Simulation summary

formula  space group  case  method  remark  result  measured
HfPt<sub>2</sub>Al  Fm-3m  -  PET-OMAD-S (machine-learned potential)  -  mean atomic volume 16.3 A^3/atom  -
Mg4Pd3Zn  R-3m  -  optB86b-vdW  -  D(E) averaged from about 0.2 eV below to about 0.2 eV above E<sub>F</sub> 0.348 states/eV per atom  -
GeC  R3m  on the lattice of SiC  HSE06  -  mean NN distance 1.882 Å; mean bond length between the Ge site and its 4 nearest neighbours 1.883 Å  -
Ti<sub>5</sub>Mo<sub>4</sub>Al  P4/mmm  -  MACE-MPA-0 (machine-learned potential)  -  mean atomic volume 16.0 A^3/atom  -
Sr<sub>2</sub>LaNbO<sub>6</sub>  C2/m  -  r2SCAN  -  K<sub>0</sub> 133 GPa  -
PbFe2ZrO6  R32  -  SevenNet-0 (machine-learned potential)  -  mean atomic volume 12.1 A^3/atom  -
Ba<sub>2</sub>SrI<sub>6</sub>  P-62m  uniaxial strain ∥ [11-20]: +0.8%  DD-RSH-CAM  -  theoretical band gap 4.46 eV  -
B<sub>4</sub>P<sub>3</sub>As  Amm2  with the lattice vectors of B<sub>4</sub>P<sub>3</sub>Sb  r2SCAN  -  mean NN distance 2.024 Å; mean bond length between the As site and its 4 nearest neighbours 2.091 Å  -
LiCuBi2O2S2  P-4m2  -  PBEsol+D3(BJ)  -  m<sub>h</sub>* (harmonic average over directions) 0.923 m_0  -
CaCr<sub>7</sub>O<sub>12</sub>  Im-3  -  r2SCAN  doubtful: it includes the strain energy of another functional's geometry  E<sub>f</sub> -2.33 eV atom⁻¹  -
ordered LiSn<sub>0.5</sub>Ge<sub>0.5</sub>S<sub>2</sub>  Cm  -1.5% biaxial (100) strain at constant perpendicular cell length  LDA  -  theoretical direct band gap 2.049 eV  -
PS<sub>3</sub>F  Pc  -  r²SCAN+D3(BJ)  -  mean atomic volume 22.3 A^3/atom  -
As<sub>4</sub>TeO<sub>7</sub>  P-1  -  HSE06+D3(BJ)  -  theoretical band gap 2.54 eV  -
Mn<sub>5</sub>Al<sub>6</sub>  Immm  -  LDA  -  net magnetic moment μ 1.17 μB per atom  -
ordered Ti<sub>0.5</sub>Zr<sub>0.5</sub>WC<sub>2</sub>  P2/m  -  HSE06  -  D(E) averaged from about 0.2 eV below to about 0.2 eV above E<sub>F</sub> 0.228 states/eV per atom  -
TaV<sub>2</sub>Si<sub>6</sub>  C222  pressurized to 5 GPa  r2SCAN  -  first-shell Ta bond distance (max.) 2.680 Å; volume strain ε<sub>V</sub> -2.495 %  -
TiRu<sub>6</sub>Si<sub>5</sub>  Cmmm  -  PET-OMat-S (machine-learned potential)  -  E<sub>f</sub> -0.69 eV atom⁻¹  -
CaCuAl4Ge2  R-3m  -  OFR2  doubtful: it includes the strain energy of another functional's geometry  E<sub>f</sub> -0.36 eV atom⁻¹  -
Sc<sub>5</sub>P<sub>4</sub>Se  Immm  -  r2SCAN  -  calculated density 3.709 g cm⁻³; mean NN distance 2.637 Å; lattice parameter along the a axis 3.779 Å; lattice constant b 5.347 Å; lattice parameter c 18.95 Å; mean bond length between the P site and its 6 nearest neighbours 2.658 Å  -
PbAg<sub>2</sub>GeO<sub>4</sub>  I222  pressurized to 12 GPa  PBEsol  -  mean atomic volume 13.1 A^3/atom  -
Pb<sub>3</sub>SSe<sub>2</sub>  P-3m1  +1.5% biaxial (0001) strain at constant perpendicular cell length  PET-MAD-S 1.6 (machine-learned potential)  without LO-TO splitting  highest phonon wavenumber at q = 0 (without LO–TO splitting) 186 cm⁻¹  -
NaBa<sub>4</sub>Ta<sub>3</sub>O<sub>12</sub>  Im-3m  -  r²SCAN+rVV10  -  electron band mass 0.81 m_0  -
Sr<sub>2</sub>CuPd<sub>3</sub>P<sub>4</sub>  P-4m2  biaxially strained by +3% in the (001) plane  PBEsol  -  mean atomic volume 18.0 A^3/atom  -
MgNa<sub>2</sub>SnS<sub>4</sub>  I-4  with the lattice vectors of MgNa<sub>2</sub>SnSe<sub>4</sub>  r2SCAN  -  K<sub>0</sub> 16 GPa  -
HfTa<sub>5</sub>C<sub>3</sub>Ge<sub>3</sub>  P3m1  -  optB88-vdW  -  D(E) averaged from about 0.4 eV below to about 0.4 eV above E<sub>F</sub> 0.575 states/eV per atom  -
ordered CdS<sub>0.75</sub>Se<sub>0.25</sub>  Pm  [100], [001] shear strain component = +4.5%  r2SCAN  -  electron band mass 0.14 m_0  -
2H-silicon  -  -3.6% biaxial (11-20) strain at constant perpendicular cell length  HSEsol  -  theoretical direct band gap 1.403 eV  unstrained Si (Fd-3m): smallest direct gap 3.5 eV (298 K, at zone centre)
La<sub>2</sub>CoO<sub>4</sub>  Cmce  NM calculation  HSE06  -  theoretical band gap 0.00 eV  -
ordered Ga<sub>0.2</sub>Al<sub>0.8</sub>P<sub>0.2</sub>As<sub>0.8</sub>  R3m  -  SCAN  -  E<sub>f</sub> -0.58 eV atom⁻¹  -
TaWNbC<sub>3</sub>  P3m1  -  r2SCAN  -  mean atomic volume 10.9 A^3/atom  -
BaSrSbCl  R3m  -  PBEsol  -  K<sub>0</sub> 23 GPa  -
EuMg<sub>5</sub>  Cmmm  -  HSE06  not the ground state  D(E) averaged from about 0.2 eV below to about 0.2 eV above E<sub>F</sub> 0.382 states/eV per atom; spin polarization near the Fermi level 1.52 %; max. atomic spin moment m<sub>s</sub> 7.050 μB; relative total energy (P6/mmm phase taken as zero) 46.26 meV/atom  -